- CsBaVS4 (space group Pnma): r²SCAN+rVV10 number of 3p electrons per sulfur atom in filled states 4.8, centre of gravity of the occupied S 3p states with respect to the top of the valence band -1.91 eV
- ScCu2Zn2Ga2 (space group C2/m): r2SCAN number of 3d electrons per scandium atom in filled states 2.0, occupied Sc 3d band centre relative to E_F -1.90 eV, number of 3d electrons per copper atom in filled states 9.8, occupied Cu 3d band centre relative to E_F -3.40 eV, number of 3d electrons per zinc atom in filled states 9.9, occupied Zn 3d band centre relative to E_F -7.79 eV
- La2MgAg3Zn4 (space group P-4m2): r2SCAN number of 5d electrons per lanthanum atom in filled states 2.5, occupied La 5d band centre relative to E_F -1.90 eV, number of 4f electrons per lanthanum atom in filled states 0.2, occupied La 4f band centre relative to E_F -1.42 eV, number of 4d electrons per silver atom in filled states 9.8, occupied Ag 4d band centre relative to E_F -5.24 eV
- ScAgGe (space group P-6m2): r2SCAN number of 4p electrons per germanium atom in filled states 3.3, occupied Ge 4p band centre relative to E_F -3.45 eV
- CuAl2(P2O7)2 (space group P2_1/c): r²SCAN+U number of 3d electrons per copper atom in filled states 9.2, centre of gravity of the occupied Cu 3d states with respect to the top of the valence band -3.37 eV, number of 3p electrons per aluminum atom in filled states 0.7, centre of gravity of the occupied Al 3p states with respect to the top of the valence band -5.63 eV, number of 3p electrons per phosphorus atom in filled states 1.1, centre of gravity of the occupied P 3p states with respect to the top of the valence band -5.65 eV
- Cs2Rb3TlI6 (space group C2/m): r²SCAN+rVV10 number of 5p electrons per cesium atom in filled states 6.0, centre of gravity of the occupied Cs 5p states with respect to the top of the valence band -7.12 eV, number of 4p electrons per rubidium atom in filled states 6.0, centre of gravity of the occupied Rb 4p states with respect to the top of the valence band -9.70 eV, number of 6s electrons per thallium atom in filled states 2.0, centre of gravity of the occupied Tl 6s states with respect to the top of the valence band -3.65 eV
- ordered Zr0.5Ti0.5CuSn2 (space group P4mm): r2SCAN number of 4d electrons per zirconium atom in filled states 3.3, occupied Zr 4d band centre relative to E_F -2.07 eV, number of 3d electrons per titanium atom in filled states 3.0, occupied Ti 3d band centre relative to E_F -1.46 eV, number of 3d electrons per copper atom in filled states 9.7, occupied Cu 3d band centre relative to E_F -3.32 eV
- MgAg2 (space group Cmcm): r2SCAN number of 4d electrons per silver atom in filled states 9.9, occupied Ag 4d band centre relative to E_F -5.12 eV
- RuZn13 (space group C2/m): r2SCAN number of 4d electrons per ruthenium atom in filled states 8.2, occupied Ru 4d band centre relative to E_F -2.44 eV, number of 3d electrons per zinc atom in filled states 10, occupied Zn 3d band centre relative to E_F -7.81 eV
- Cu3VTe3S (space group R3m): r2SCAN number of 3d electrons per copper atom in filled states 9.7, centre of gravity of the occupied Cu 3d states with respect to the top of the valence band -2.89 eV, number of 3d electrons per vanadium atom in filled states 4.0, centre of gravity of the occupied V 3d states with respect to the top of the valence band -2.45 eV, number of 5s electrons per tellurium atom in filled states 1.8, centre of gravity of the occupied Te 5s states with respect to the top of the valence band -11.67 eV
- cyanochroite (K2Cu(SO4)2·6H2O): r²SCAN+U number of 3p electrons per potassium atom in filled states 6.0, centre of gravity of the occupied K 3p states with respect to the top of the valence band -11.26 eV, number of 3d electrons per copper atom in filled states 9.2, centre of gravity of the occupied Cu 3d states with respect to the top of the valence band -3.05 eV, number of 1s electrons per hydrogen atom in filled states 0.4, centre of gravity of the occupied H 1s states with respect to the top of the valence band -7.20 eV
- CuTi5S10 (space group P-1): r2SCAN number of 3d electrons per copper atom in filled states 9.6, occupied Cu 3d band centre relative to E_F -2.65 eV, number of 3d electrons per titanium atom in filled states 2.7, occupied Ti 3d band centre relative to E_F -3.62 eV, number of 3p electrons per sulfur atom in filled states 4.6, occupied S 3p band centre relative to E_F -3.67 eV
- C9H6IN (space group P2_1/c): r²SCAN+rVV10 number of 5p electrons per iodine atom in filled states 4.9, centre of gravity of the occupied I 5p states with respect to the top of the valence band -1.79 eV
- CuRu2(P2O7)2 (space group P-1): r2SCAN number of 3d electrons per copper atom in filled states 9.7, occupied Cu 3d band centre relative to E_F -1.02 eV, number of 4d electrons per ruthenium atom in filled states 6.0, occupied Ru 4d band centre relative to E_F -3.04 eV, number of 3p electrons per phosphorus atom in filled states 1.0, occupied P 3p band centre relative to E_F -7.40 eV
- Li2CeMoO4 (space group I-4m2): r²SCAN+U number of 5d electrons per cerium atom in filled states 1.3, centre of gravity of the occupied Ce 5d states with respect to the top of the valence band -6.11 eV, number of 4f electrons per cerium atom in filled states 1.3, centre of gravity of the occupied Ce 4f states with respect to the top of the valence band -0.63 eV, number of 4d electrons per molybdenum atom in filled states 4.1, centre of gravity of the occupied Mo 4d states with respect to the top of the valence band -4.91 eV
- Pd2Cu8Zn (space group P-1): r2SCAN number of 4d electrons per palladium atom in filled states 9.5, occupied Pd 4d band centre relative to E_F -3.16 eV, number of 3d electrons per copper atom in filled states 9.8, occupied Cu 3d band centre relative to E_F -2.89 eV, number of 3d electrons per zinc atom in filled states 10, occupied Zn 3d band centre relative to E_F -7.63 eV
- Ca2Pd6Sb (space group C2/m): r2SCAN number of 4d electrons per palladium atom in filled states 9.5, occupied Pd 4d band centre relative to E_F -2.83 eV, number of 5s electrons per antimony atom in filled states 1.6, occupied Sb 5s band centre relative to E_F -10.47 eV, number of 5p electrons per antimony atom in filled states 3.4, occupied Sb 5p band centre relative to E_F -4.37 eV
- Cs4Mn3Cl10 (space group I4/mmm): r²SCAN+U+rVV10 number of 5p electrons per cesium atom in filled states 6.0, centre of gravity of the occupied Cs 5p states with respect to the top of the valence band -6.27 eV, number of 3d electrons per manganese atom in filled states 5.2, centre of gravity of the occupied Mn 3d states with respect to the top of the valence band -2.50 eV, number of 3p electrons per chlorine atom in filled states 5.7, centre of gravity of the occupied Cl 3p states with respect to the top of the valence band -1.68 eV
- BaMg3Ag (space group P2_1/m): r2SCAN number of 5p electrons per barium atom in filled states 6.0, occupied Ba 5p band centre relative to E_F -14.04 eV, number of 4d electrons per silver atom in filled states 9.9, occupied Ag 4d band centre relative to E_F -5.17 eV
- Na4La3NpTe8 (space group R-3m): r²SCAN+rVV10 number of 5s electrons per tellurium atom in filled states 1.7, centre of gravity of the occupied Te 5s states with respect to the top of the valence band -10.33 eV, number of 5p electrons per tellurium atom in filled states 4.7, centre of gravity of the occupied Te 5p states with respect to the top of the valence band -1.93 eV
- Ti2RhCu (space group I4/mmm): r2SCAN number of 3d electrons per titanium atom in filled states 2.9, occupied Ti 3d band centre relative to E_F -2.19 eV, number of 4d electrons per rhodium atom in filled states 8.3, occupied Rh 4d band centre relative to E_F -3.62 eV, number of 3d electrons per copper atom in filled states 9.6, occupied Cu 3d band centre relative to E_F -3.53 eV
- VSb2Se4 (space group C2/m): r²SCAN+rVV10 number of 3d electrons per vanadium atom in filled states 3.8, centre of gravity of the occupied V 3d states with respect to the top of the valence band -1.16 eV, number of 5s electrons per antimony atom in filled states 1.9, centre of gravity of the occupied Sb 5s states with respect to the top of the valence band -9.36 eV, number of 5p electrons per antimony atom in filled states 2.5, number of 4p electrons per selenium atom in filled states 4.6
- K2GdF5 (space group Pnma): r2SCAN number of 3p electrons per potassium atom in filled states 6.0, centre of gravity of the occupied K 3p states with respect to the top of the valence band -9.59 eV, number of 5d electrons per gadolinium atom in filled states 1.0, centre of gravity of the occupied Gd 5d states with respect to the top of the valence band -2.11 eV, number of 4f electrons per gadolinium atom in filled states 7.1, centre of gravity of the occupied Gd 4f states with respect to the top of the valence band -0.67 eV
- Sc6RhO12 (space group R-3): r2SCAN number of 3d electrons per scandium atom in filled states 1.2, centre of gravity of the occupied Sc 3d states with respect to the top of the valence band -2.48 eV, number of 4d electrons per rhodium atom in filled states 6.4, centre of gravity of the occupied Rh 4d states with respect to the top of the valence band -4.62 eV, number of 2p electrons per oxygen atom in filled states 4.9, centre of gravity of the occupied O 2p states with respect to the top of the valence band -2.06 eV
- SrIn2Al2 (space group I4/mmm): r2SCAN number of 5s electrons per indium atom in filled states 1.1, occupied In 5s band centre relative to E_F -6.54 eV, number of 5p electrons per indium atom in filled states 2.6, occupied In 5p band centre relative to E_F -3.03 eV, number of 3p electrons per aluminum atom in filled states 2.1, occupied Al 3p band centre relative to E_F -3.49 eV
- Ca3As2 (space group R-3c): r²SCAN+rVV10 number of 4s electrons per arsenic atom in filled states 1.8, centre of gravity of the occupied As 4s states with respect to the top of the valence band -9.05 eV, number of 4p electrons per arsenic atom in filled states 5.0, centre of gravity of the occupied As 4p states with respect to the top of the valence band -0.91 eV
- Y2Cu4GaAl3 (space group P-4m2): r2SCAN number of 4d electrons per yttrium atom in filled states 2.1, occupied Y 4d band centre relative to E_F -2.14 eV, number of 3d electrons per copper atom in filled states 9.7, occupied Cu 3d band centre relative to E_F -3.53 eV, number of 4s electrons per gallium atom in filled states 1.1, occupied Ga 4s band centre relative to E_F -6.71 eV
- C16H12 (space group P2_1/c): r²SCAN+rVV10 number of 2p electrons per carbon atom in filled states 3.1, centre of gravity of the occupied C 2p states with respect to the top of the valence band -5.15 eV, number of 1s electrons per hydrogen atom in filled states 0.7, centre of gravity of the occupied H 1s states with respect to the top of the valence band -5.85 eV
- Sc3FeRu4 (space group P4/mmm): r2SCAN number of 3d electrons per scandium atom in filled states 1.8, occupied Sc 3d band centre relative to E_F -1.92 eV, number of 3d electrons per iron atom in filled states 6.4, occupied Fe 3d band centre relative to E_F -3.50 eV, number of 4d electrons per ruthenium atom in filled states 7.5, occupied Ru 4d band centre relative to E_F -1.92 eV
- Ag3GaAl (space group Cmcm): r2SCAN number of 3p electrons per aluminum atom in filled states 2.5, occupied Al 3p band centre relative to E_F -3.84 eV
- FeH3 (space group Pm-3m): r2SCAN number of 3d electrons per iron atom in filled states 6.8, occupied Fe 3d band centre relative to E_F -2.90 eV, number of 1s electrons per hydrogen atom in filled states 1.1, occupied H 1s band centre relative to E_F -6.66 eV
- Sc6Fe2Si (space group Immm): r2SCAN number of 3d electrons per scandium atom in filled states 1.9, occupied Sc 3d band centre relative to E_F -1.44 eV, number of 3d electrons per iron atom in filled states 6.9, occupied Fe 3d band centre relative to E_F -2.24 eV, number of 3p electrons per silicon atom in filled states 3.5, occupied Si 3p band centre relative to E_F -2.59 eV